First-principles data

AuGaTe3 (space group P-1), (110) surface, 13.3 Å film
functional: DFT (LDA)
remark: doubtful: it includes the strain energy of another functional's geometry
surface energy σ: 0.48 J/m²